crystal; symmetry; case; method; remark; surface energy γ [J/m²]
CuGeAsS(11-20) slab; R3m, rhombohedral; film 7.6 angstroms in thickness; SevenNet-0 (machine-learned potential); -; 0.36
La5PtZn4; P4/mmm; (110) surface, 5.2 Å film; r²SCAN+SOC; doubtful: it includes the strain energy of another functional's geometry; 0.86
ThCr2Si2-type GdIr2Si2(1 0 0) slab; -; film 4.0 angstroms in thickness; PBEsol; not the ground state; 2.24
Y6Zn5Al(0 1 0) slab; Cmmm, orthorhombic; film 15.0 angstroms in thickness; PBEsol; -; 1.15
Pb2CdSeTe2(11-20) slab; P3m1, trigonal; film 6.6 angstroms in thickness; MS1; doubtful: it includes the strain energy of another functional's geometry; 0.32
CoNiCu2(11-20) slab; P-6m2, hexagonal; film 6.2 angstroms in thickness; EAM (force field); -; 1.90
Co5Te6; R-3; (10-11) surface, 16.2 Å film; PBEsol; -; 0.72
Hf3RhS6(11-20) slab; R-3, rhombohedral; film 12.1 angstroms in thickness; MACE-MPA-0 (machine-learned potential); -; 0.59
GaAl5(10-10) slab; P-3m1, trigonal; film 9.9 angstroms in thickness; r2SCAN; -; 0.97
MgLa2HfO6; R-3; (11-20) surface, 11.4 Å film; HISS; doubtful: it includes the strain energy of another functional's geometry; 1.20
Mg2PbS3; P-3m1; (11-20) surface, 3.8 Å film; PBEsol; -; 0.41
TiTa(1 0 0) slab; Cmmm, orthorhombic; film 9.3 angstroms in thickness; EAM (force field); -; 1.65